First-principles data

Pd5Cu6Au in Cmmm; DFT (r2SCAN); formation energy -0.14 eV per atom
Bi2Sn3Te6 (bismuth tin telluride) in No. 160; r2SCAN+rVV10; percentage of solar radiation absorbed by an opaque slab 39 %; visible light transmittance of a 10 nm film 12 %; hyperbolic bandwidth 0.00 eV; mean imaginary part of the interband dielectric function from 800 to 2500 nm 33